| Formula | Space group | Case | Method | Remark | Result |
|---|---|---|---|---|---|
| 4H polytype of SiC (P6₃mc) in which selenium occupies 1.56% of the silicon sites (7.6×10²⁰ dopants per cm³) | - | ordered array of neutral impurities on quasi-cubic (k) sites, 4 nearest-neighbor C, pure host's r2SCAN lattice, local symmetry 3m, spin-orbit coupling neglected | r²SCAN | not checked against measurements; another form is close in energy, and other methods may prefer it | electron–dopant coupling strength (RMS matrix element × cell volume, Δk = 1.18 Å⁻¹, 0.00 eV from the CB edge) 13 eV Å³ |
| surface reaction CO₂(a) → CO(a) + O(a) on Ir(111) at a pre-existing CO coverage of 3.9 nm⁻² | - | periodic surface cell of 1.03 square nanometres | harmonic transition-state theory on RPBE//rev-vdW-DF2 | the reactant is unbound in this method, so this means little | log10 of the forward rate coefficient in s⁻¹ at 200 °C -3.1; log10 of the forward rate coefficient in s⁻¹ at 300 °C -0.7; log10 of the forward rate coefficient in s⁻¹ at 400 °C 1.0 |
| In-Ga-Zn oxide (amorphous, 10:1:1 metal atomic ratio) | - | O atom (bonded to 3 In; 3.04 Å from the defect) at interstitial H (charge -1; as H on metal; nearest metals In at 1.8 Å, Zn at 2.7 Å, In at 2.9 Å, In at 3.3 Å and Ga at 3.3 Å) | r²SCAN | such values missed their lab check; a learned potential made the glass; the structure isn't a minimum in HSE06; usually not the lowest form at this charge | nuclear quadrupole coupling constant C_Q of ¹⁷O 4.89 MHz; electric field gradient asymmetry parameter 0.64 |
| wurtzite AlN | P63mc | Ti on Al's site next to Zr on Al's site, charge 0, spin 1, about Cs symmetry, nucleus: Al with 4 N at 1.86 to 1.89 Å, 5.46 Å from the atom with the most spin, mean of 2 alike | DD-PBE0 on HSE06 geometries | the ground state is unsure; the isotropic part lacks core polarization | ²⁷Al isotropic hyperfine coupling constant 5.80 MHz; ²⁷Al dipolar hyperfine coupling b (A∥ = a_iso + 2b) 0.47 MHz |